titanium mononitride (Fm-3m), Ar at a vacancy trap on the Ti sublattice, Ar coordination: 6 N + 12 Ti | r²SCAN (remark: not checked against measurements; the small cell strains the interstitial, raising its energy) | ZPE-uncorrected E_bind(Ar_i–vacancy) with attraction taken as positive: 6.59 eV | interstitial Ar–vacancy binding energy including zero-point energy (positive = attractive): 6.59 eV